Al12W in Im-3 was studied in DFT (PBE), where its electronic DOS in a window of about ±0.4 eV centered on the Fermi energy equals 0.338 states/eV per atom.
Within HSE06@PBE, Zr3SiO8 in Cmmm is found to have a calculated largest energy gap near the Fermi level of 4.415 eV and a calculated occupied-unoccupied gap of 4.415 eV.
Within PBE+D3(BJ), AsP3 in R-3m (remark: doubtful: differences from other cells or methods may come from unequal k-meshes, smearings or other settings) is found to have a stiffness matrix element C44 of 74.74 GPa.
The (11-20) facet of BiNaS2 in R-3m (film thickness 4.0 Å) was studied in DFT-LDA, where its surface energy γ equals 0.44 J/m^2.
Within DFT (PBE), Al4TaTi in Amm2 is found to have an electronic DOS in a window of about ±0.2 eV centered on the Fermi energy of 0.426 states/eV per atom.
The (1 1 0) facet of FeMnNiPd in P4mm (film thickness 5.7 Å) was studied in optB88-vdW, where its net magnetization equals 1.96 μB/atom.
Within GFN1-xTB (tight binding), Al3GaIn2P6 in P31m is found to have a G_VRH of 31.48 GPa, a Hill Young's modulus E_H of 82.14 GPa, a maximum zone-centre vibrational frequency of the computational cell of 366.0 cm-1, an E_mix (ref. InAlP2 and GaAlP2, both P3m1) of -38.71 meV/atom, a polycrystalline Poisson's ratio ν (Hill average) of 0.305 and a Vickers hardness H_V from an empirical formula of 4.753 GPa.
Within r2SCAN meta-GGA, rhombohedral S2W is found to have a calculated smallest valence-to-conduction band gap at the same k-point of 2.056 eV. When S2W (R3m) is measured, the smallest direct gap is 2.06 eV (3R, 77 K, A exciton transition energy, exciton binding not added).
Neutral Al_Sb (site 2 of 2) in Al2AsGa2PSb2 in Pm (32-atom supercell) was studied in HSE06 hybrid DFT, where its largest single-site spin moment (m_max) equals 0.001 Bohr magnetons.
Neutral V_N (site 5 of 5) in C3N5Zr8 in P1 (32-atom supercell) was studied in r2SCAN meta-GGA, where its electronic DOS in a window of about ±0.4 eV centered on the Fermi energy equals 0.253 states/eV per atom.
Within DFT (PBE), Ga_Si in CSi in Imm2 (doped at 1 in 16, biaxially strained by -3% in the (110) plane) (remark: doubtful: it includes the strain energy of another functional's geometry) is found to have a substitution energy of 2.97 eV.
The (1 0 0) facet of SSeTi2 in Imm2 (film thickness 4.9 Å) was studied in rVV10, where its electronic DOS in a window of about ±0.2 eV centered on the Fermi energy equals 0.890 states/eV per atom.